crystal, theory, remark, result, observed
hexagonal Ti2AlN(0001) deposited on orthorhombic Ca3VN3(010), r2SCAN+rVV10 with HSE06 band edges, this method failed a lab check: a barrier's change between two metals on one substrate, electron barrier 0.206 eV; hole barrier 1.70 eV, -
cubic YAg(110) deposited on cubic La2O3(110), r2SCAN+rVV10 with HSE06 band edges, this method failed a lab check: a barrier's change between two metals on one substrate, electron barrier 0.403 eV; hole barrier 4.51 eV, -
hexagonal Sr(10-11) deposited on tetragonal K2MgH4(001), r2SCAN+rVV10 with HSE06 band edges, this method failed a lab check: a barrier's change between two metals on one substrate, electron barrier 1.42 eV; hole barrier 3.18 eV, -
Ag(111) on SnO2(100) (rutile structure), r2SCAN+rVV10 with HSE06 band edges, -, electron barrier -0.633 eV, "Ag on SnO2: Schottky barrier for electrons 0.65 eV (298 K, photoresponse)"
hexagonal Ti(10-11) deposited on monoclinic InGa3N4(010) [wurtzite (11-20)], r2SCAN+rVV10 with HSE06 band edges, this method failed a lab check: a barrier's change between two metals on one substrate, electron barrier 0.0786 eV; hole barrier 2.11 eV, -
trigonal Ta2C(10-10) deposited on tetragonal Ca4Bi2O(001), r2SCAN+rVV10 with HSE06 band edges, this method failed a lab check: a barrier's change between two metals on one substrate, electron barrier 0.875 eV; hole barrier 0.0476 eV, -
1L WSSe (Se side down)/Cu(110), r2SCAN+rVV10 with HSE06 band edges, "this method failed a lab check: a barrier's change between two contacts, against spectra", electron barrier 0.765 eV; hole barrier 1.16 eV, -
cubic LaRh2(111) deposited on hexagonal SrIn2P2(0001), r2SCAN+rVV10 with HSE06 band edges, this method failed a lab check: a barrier's change between two metals on one substrate, electron barrier 0.882 eV; hole barrier 0.121 eV, -
cubic Cu(100) deposited on triclinic HfZrO4(001) [baddeleyite (001)], r2SCAN+rVV10 with HSE06 band edges, this method failed a lab check: a barrier's change between two metals on one substrate, electron barrier 1.35 eV; hole barrier 4.02 eV, -
"tetragonal TiAl(101) deposited on orthorhombic RuGa2(001), coincidence cell 2", r2SCAN+rVV10 with HSE06 band edges, this method failed a lab check: a barrier's change between two metals on one substrate, electron barrier 0.679 eV; hole barrier -0.0901 eV, -
Im-3m Ta(110) on R3c BiAlO3(11-20), r2SCAN+rVV10 with HSE06 band edges, this method failed a lab check: a barrier's change between two metals on one substrate, electron barrier 0.720 eV; hole barrier 2.96 eV, -
Ru(0001)/Hf-terminated orthorhombic perovskite-type SrHfO3(101) interface, r2SCAN+rVV10 with HSE06 band edges, -, electron barrier 2.76 eV, -
Pm-3m TiRu(100) on Fd-3m Lu2Ti2O7(100), r2SCAN+rVV10 with HSE06 band edges, this method failed a lab check: a barrier's change between two metals on one substrate, electron barrier 1.14 eV; hole barrier 3.13 eV, -
monolayer arsenene on Ir(111), r2SCAN+rVV10 with HSE06 band edges, "the sheet didn't stay whole; this method failed a lab check: a barrier's change between two contacts, against spectra", electron barrier 0.917 eV; hole barrier 1.19 eV, -
monolayer ZrS2 on VTe2, r2SCAN+rVV10 with HSE06 band edges, "this method failed a lab check: a barrier's change between two contacts, against spectra", electron barrier 0.281 eV; hole barrier 1.71 eV, -
1L α-In2Se3 (tetrahedral In down)/ZrC(100), r2SCAN+rVV10 with HSE06 band edges, "this method failed a lab check: a barrier's change between two contacts, against spectra", electron barrier 0.178 eV; hole barrier 1.36 eV, -
cubic Al(111) deposited on monoclinic Bi2Se3O10(110), r2SCAN+rVV10 with HSE06 band edges, this method failed a lab check: a barrier's change between two metals on one substrate, electron barrier 1.42 eV; hole barrier 3.28 eV, -
cubic Ca(100) deposited on hexagonal WS2(0001), r2SCAN+rVV10 with HSE06 band edges, this method failed a lab check: a barrier's change between two metals on one substrate, electron barrier 0.489 eV; hole barrier 1.01 eV, -
1L antimonene/VTe2, r2SCAN+rVV10 with HSE06 band edges, "this method failed a lab check: a barrier's change between two contacts, against spectra", electron barrier 1.24 eV; hole barrier 0.231 eV, -
ZrN on GaSb(110), r2SCAN with HSE06 band edges, this method failed a lab check: a barrier's change between two contacts on one III–V crystal; this method failed a lab check: a barrier's change between two nitrides or other such compounds on Si or Ge, electron barrier 0.594 eV; hole barrier -0.0561 eV, -
cubic MgAg(100) deposited on orthorhombic Bi2TeO6(010), r2SCAN+rVV10 with HSE06 band edges, this method failed a lab check: a barrier's change between two metals on one substrate, electron barrier 0.303 eV; hole barrier 2.66 eV, -
Er5Si3 on Ge(001), r2SCAN with HSE06 band edges, 4f levels left out, electron barrier 0.264 eV; hole barrier 0.389 eV, -
"Fm-3m Al(110) on P212121 Ag2GeO3(010), fit 3", r2SCAN+rVV10 with HSE06 band edges, this method failed a lab check: a barrier's change between two metals on one substrate, electron barrier -0.206 eV; hole barrier 1.44 eV, -
"cubic LiZn(110) deposited on TiO2(110) (P42/mnm), coincidence cell 2", r2SCAN+rVV10 with HSE06 band edges, this method failed a lab check: a barrier's change between two metals on one substrate, electron barrier 0.371 eV; hole barrier 3.00 eV, -